Simulation summary

## Ti2CuGe (titanium copper germanide) (No. 123), +1% (001) biaxial strain
HSEsol results
computed VBM–CBM gap: 0.00 eV

## Mo-Ru-Al compound MoRu3Al2 (No. 65)
LDA results
remark: doubtful: it includes the strain energy of another functional's geometry
formation energy from the elements: -0.46 eV atom⁻¹

## BaCaScNbO6 (No. 216)
PBEsol results
electron effective mass: 0.59 m_0

## LaNiSi2 (lanthanum nickel silicide) (No. 160)
PBEsol results
in-plane ρ0 × λ (⊥ c): 15.76 10⁻¹⁶ Ω m²
ρλ figure of merit for c-axis transport: 22.77 10⁻¹⁶ Ω m²